| formula | symmetry | system | theory | remark | result |
|---|---|---|---|---|---|
| double perovskite NaBa2ReO6 (100) surface | - | O-terminated, with 2 Ba beneath, from the bulk band edges | r2SCAN | - | ionization energy 5.03 eV |
| orthorhombic germanium(II) oxide | Pca2_1, no. 29 | Al_Ge center | r2SCAN+rVV10 with HSE06 band edges | - | zero phonon line (hole capture at charge -1) 1.44 eV; relaxation energy (hole capture at charge -1) 1.05 eV; mean phonon energy (hole capture at charge -1) 28 meV; classical barrier to nonradiative capture (hole capture at charge -1) 0.04 eV |
| Sr3Ga2P4 | C2/c | Ga on Sr's site, site 8f at 0.12 0.37 0.54 | r2SCAN with HSE06 band edges | further charges may be stable | emission width at 300 K (electron capture at charge +1) 0.44 eV |
| monoclinic Y2Bi2O7 (001) surface | P2_1, no. 4 | O-terminated, with Bi, O and O beneath, from the bulk band edges | r2SCAN | - | electron affinity 3.88 eV |